Simulation summary

1. trigonal Al2AsSb in P3m1, -1% biaxial strain in the (0001) plane: B3PW91 theoretical lowest direct bandgap 1.431 eV
2. trigonal GaN3Sc2 in P-3m1: HSE06 theoretical lowest direct bandgap 3.223 eV
3. monoclinic GaIn3N4 in Pm, +3.6% shear strain between [010] and [100]: r2SCAN theoretical lowest direct bandgap 0.311 eV
4. SnSSe, sheet, +2.4% biaxial strain in its plane: HSE06@PBE theoretical lowest direct bandgap 2.151 eV
5. rock-salt PbTe, +2.4% uniaxial strain along [001], other dimensions held: PBEsol theoretical lowest direct bandgap 0.638 eV; vs experiment: unstrained PbTe (rocksalt, Fm-3m): smallest direct gap 0.32 eV (300 K)
6. tetragonal Si3Sn in P-4m2: HSEsol theoretical lowest direct bandgap 1.025 eV
7. orthorhombic InN6Sc5 in Cmmm: r2SCAN0 theoretical lowest direct bandgap 2.602 eV
8. rhombohedral Ge2N4Zr in R3m: HSE06 theoretical lowest direct bandgap 2.117 eV